Compound  Symmetry  Case  Theory  Remark  Result
BeHg3TeS3  Amm2, no. 38  -  GGA-PBEsol  -  median energy of optical excitations 3.301 eV
SiC2N4  Pn-3m, no. 224  +1.2% biaxial strain parallel to (111)  G0W0+BSE  doubtful: the result may have an error that comes from the set-up or the analysis  median energy of optical excitations 7.630 eV
CuGaO2  Pna2_1, no. 33  -  r²SCAN  -  median energy of optical excitations 4.425 eV
In2GaAlN4  Amm2, no. 38  ε_[100] = +1%, uniaxial  LDA  -  median energy of optical excitations 5.830 eV
Fr2NaLiSe2  P-4m2, no. 115  -  HSE06+BSE  -  median energy of optical excitations 4.946 eV
AgAlO2  P6_3/mmc, no. 194  -1.2% biaxial strain parallel to (11-20)  TPSS  -  median energy of optical excitations 4.928 eV; strain energy 4.566 meV per atom; average in-plane normal stress (+ tensile, − compressive) -5.311 GPa
Pb2H3Cl  P-3m1, no. 164  in the unit cell of Pb2H3Br  HSE06+BSE  -  median energy of optical excitations 3.860 eV
Cs2AuRhCl6  Fm-3m, no. 225  -  rSCAN  -  median energy of optical excitations 2.096 eV
MgGa2Te4  Fmm2, no. 42  -  r²SCAN  -  median energy of optical excitations 4.476 eV
Ta3SBr7  Cm, no. 8  ε_[010] = -1.5%, uniaxial  rev-vdW-DF2  -  median energy of optical excitations 4.350 eV; strain energy 1.876 meV per atom; stress along the uniaxial loading direction (positive for tension) -1.547 GPa
ordered W0.75Mo0.25O3  I4mm, no. 107  -  TASK  -  median energy of optical excitations 5.469 eV
SrAg2SnS3Se  P2_1, no. 4  -  MN15  -  median energy of optical excitations 7.712 eV
Mg2LuSbO6  C2/m, no. 12  -  r²SCAN  -  median energy of optical excitations 10.02 eV
Y2SiCrO8  I-4, no. 82  -  mTASK  -  median energy of optical excitations 5.825 eV
WTeO6  P-3, no. 147  -  evGW0@r²SCAN  -  median energy of optical excitations 6.607 eV
Bi2O2Te  I4/mmm  -  r²SCAN  -  median energy of optical excitations 3.515 eV
LiYO2  P4/nmm  on the lattice of LiBiO2  r²SCAN+D3(BJ)  -  median energy of optical excitations 8.668 eV
NaCuIn2Se4  C2, no. 5  -  GGA-PBEsol  -  median energy of optical excitations 3.337 eV; energy relative to the I-42m ordering -4.705 meV per atom
wolframite-type GaTaO4  -  -  SCAN+rVV10  -  median energy of optical excitations 8.859 eV
chalcopyrite CuBSe2  I-42d, no. 122  +1% biaxial strain parallel to (100), zero out-of-plane strain  r²SCAN  -  median energy of optical excitations 4.966 eV; strain energy 2.158 meV per atom; average in-plane normal stress (+ tensile, − compressive) 2.103 GPa
Kr  Fm-3m, no. 225  at 8 GPa  r²SCAN  -  median energy of optical excitations 13.35 eV
NaGaPH  P63mc  -  HLE16  -  median energy of optical excitations 5.454 eV
Y5AgSe8  I-4, no. 82  -  LDA  -  median energy of optical excitations 3.898 eV
Sr2CdPBi  Cmc2_1, no. 36  in the unit cell of Ca2CdPBi  GGA-PBEsol  -  median energy of optical excitations 3.090 eV